Calculated properties

At the PET-MAD-S 1.6+D3(BJ) (machine-learned potential) level, hexagonal NaPbSb (P63mc) shows a shear modulus (VRH average) of 15.38 GPa, a Hill Young's modulus E_H of 38.37 GPa, an elastic modulus C11 of 50.03 GPa, an elastic modulus C12 of 17.29 GPa, an elastic modulus C13 of 16.12 GPa and an elastic modulus C33 of 33.57 GPa.
According to PET-OMat-S (machine-learned potential), orthorhombic CaAgGa2Si (Imm2) has a shear modulus (VRH average) of 23.66 GPa, a Hill Young's modulus E_H of 62.70 GPa, a Hill-averaged Poisson ratio of 0.325, a polycrystalline P-wave velocity of 4.163 km/s, a polycrystalline transverse sound velocity of 2.120 km/s and a Debye characteristic temperature from elastic data of 261.0 K.
At the SevenNet-l3i5 (machine-learned potential) level, hexagonal La2PtCuP2 (P-6m2) shows a shear modulus (VRH average) of 39.87 GPa, a Hill Young's modulus E_H of 105.2 GPa, an elastic modulus C11 of 170.7 GPa, an elastic modulus C12 of 86.37 GPa, an elastic modulus C13 of 66.15 GPa and an elastic modulus C33 of 118.0 GPa.
At the r2SCAN meta-GGA level, monoclinic GeSi2 (C2/m) shows a shear modulus (VRH average) of 65.67 GPa, a Hill Young's modulus E_H of 158.3 GPa, a Hill-averaged Poisson ratio of 0.205, a theoretical Vickers hardness (H_v, empirical model) of 9.917 GPa and a polycrystalline P-wave velocity of 7.207 km/s.
At the SevenNet-0 (machine-learned potential) level, SrPb2F6 (Immm) shows a shear modulus (VRH average) of 25.94 GPa, a Hill Young's modulus E_H of 68.21 GPa, a Hill-averaged Poisson ratio of 0.315, a polycrystalline P-wave velocity of 3.846 km/s, a polycrystalline transverse sound velocity of 1.999 km/s and a Debye characteristic temperature from elastic data of 256.5 K.
At the PET-OMat-S (machine-learned potential) level, cubic BaSrSn (F-43m) shows a shear modulus (VRH average) of 11.32 GPa, a Hill Young's modulus E_H of 28.96 GPa, an elastic modulus C11 of 44.67 GPa, an elastic modulus C12 of 10.47 GPa, an elastic modulus C44 of 8.54 GPa and a Hill-averaged Poisson ratio of 0.279.
According to PET-OMAD-S (machine-learned potential), rhombohedral Cd2InGa3O8 (R-3m) has a shear modulus (VRH average) of 56.84 GPa, a Hill Young's modulus E_H of 152.3 GPa, an elastic modulus C11 of 237.5 GPa, an elastic modulus C12 of 108.1 GPa, an elastic modulus C13 of 110.3 GPa and an elastic modulus C33 of 300.1 GPa.
At the PET-OMat-S (machine-learned potential) level, triclinic B5P2AsBiSb (P1) shows a shear modulus (VRH average) of 104.8 GPa, a Hill Young's modulus E_H of 242.9 GPa, a maximum zone-centre phonon frequency ω_max of the modelled cell of 721.0 cm⁻¹, a mixing energy relative to B5P2AsSb2 and B5P2AsBi2 in the C2 structure of -0.448 meV/atom, a Hill-averaged Poisson ratio of 0.159 and a polycrystalline P-wave velocity of 6.674 km/s.
According to r2SCAN meta-GGA, tetragonal Cu2InGaS4 (I-4) has a shear modulus (VRH average) of 32.17 GPa, a Hill Young's modulus E_H of 84.91 GPa, a maximum zone-centre phonon frequency ω_max of the modelled cell of 340.2 cm⁻¹, a mixing energy relative to CuInS2 and CuGaS2 in the I-42d structure of 3.612 meV/atom, a Hill-averaged Poisson ratio of 0.320 and a polycrystalline P-wave velocity of 5.141 km/s.
According to DFT (PBEsol), cubic BaTiF6 (Fm-3m) has a shear modulus (VRH average) of 15.55 GPa, a Hill Young's modulus E_H of 41.85 GPa, an elastic modulus C11 of 114.0 GPa, an elastic modulus C12 of 10.70 GPa and an elastic modulus C44 of 4.82 GPa.
At the PET-OMAD-S (machine-learned potential) level, tetragonal In3GaSb4 (P-4m2) shows a shear modulus (VRH average) of 20.29 GPa, a Hill Young's modulus E_H of 52.39 GPa, an elastic modulus C11 of 71.93 GPa, an elastic modulus C12 of 17.07 GPa, an elastic modulus C13 of 34.62 GPa and an elastic modulus C33 of 59.68 GPa.
According to PET-OMat-S (machine-learned potential), monoclinic Pt2Pd2CoNi3 (C2/m) has a shear modulus (VRH average) of 81.92 GPa, a Hill Young's modulus E_H of 213.8 GPa, a maximum zone-centre phonon frequency ω_max of the modelled cell of 255.2 cm⁻¹, a Hill-averaged Poisson ratio of 0.305, a polycrystalline P-wave velocity of 4.716 km/s and a polycrystalline transverse sound velocity of 2.499 km/s.
According to PET-OMAD-S (machine-learned potential), chalcopyrite BeSiAs2 (I-42d) has a shear modulus (VRH average) of 51.67 GPa, a Hill Young's modulus E_H of 126.5 GPa, an elastic modulus C11 of 123.2 GPa, an elastic modulus C12 of 51.54 GPa, an elastic modulus C13 of 52.92 GPa and an elastic modulus C33 of 125.4 GPa.
At the Stillinger-Weber (force field) level, trigonal CdZn5S3Se3 (P3m1) shows a shear modulus (VRH average) of 34.63 GPa, a Hill Young's modulus E_H of 89.91 GPa, an elastic modulus C11 of 118.2 GPa, an elastic modulus C12 of 50.09 GPa, an elastic modulus C13 of 49.26 GPa and an elastic modulus C33 of 135.2 GPa.
According to DFT (PBEsol), γ-CuI (F-43m) (under an applied pressure of 1 GPa) has a shear modulus (VRH average) of 16.45 GPa, a Hill Young's modulus E_H of 44.90 GPa, an elastic modulus C11 of 67.97 GPa, an elastic modulus C12 of 49.11 GPa and an elastic modulus C44 of 23.86 GPa. In experiments on CuI (sphalerite, F-43m) at ambient pressure, the C11 is 45.1 GPa, the C12 is 30.7 GPa and the C44 is 18.2 GPa.
According to PET-OMat-S (machine-learned potential), orthorhombic SrCaAg2 (Amm2) has a shear modulus (VRH average) of 15.08 GPa, a Hill Young's modulus E_H of 38.91 GPa, a Hill-averaged Poisson ratio of 0.290, a polycrystalline P-wave velocity of 3.268 km/s, a polycrystalline transverse sound velocity of 1.776 km/s and a Debye characteristic temperature from elastic data of 190.2 K.